DFT results

When CO adsorbed on F-terminated Si(100)-(2×1) with one F per dimer atom (adsorbed without dissociation, 0.85/nm²) is calculated with ωB97M-V//r2SCAN+rVV10 (remark: not checked against measurements; at best metastable, as a reacted form is lower in r2SCAN+rVV10), the adsorption energy (negative if bound) is -0.27 eV.

We ran HSE06-D3//r2SCAN+rVV10 on GeCl₄ adsorbed on OH-terminated amorphous Al₂O₃ (7.2 OH nm⁻²) (adsorbed without dissociation, 0.90/nm²) (remark: not checked against measurements; one small patch, and a learned potential made the glass; the surface is metastable, as it has a lower form; a bond of the surface opens) and found that its adsorption energy (negative if bound) is -1.02 eV.

We ran ωB97M-V//r2SCAN+rVV10 on SiMe3(OMe) adsorbed on bare α-MoO3(010) (coverage 0.77 per nm², intact) (remark: not checked against measurements; at best metastable, as a reacted form is lower in r2SCAN+rVV10) and found that its adsorption energy (negative if bound) is -0.37 eV.

When AlMe2Cl adsorbed on TiN(111), with a full layer of NH in the places of the next N (adsorbed without dissociation, 1.08/nm²) is calculated with rev-vdW-DF2 (remark: not checked against measurements; an idealized termination; counts from the monomer, though the vapour can be largely dimers; a bond of the surface opens), the adsorption energy (negative if bound) is -1.28 eV.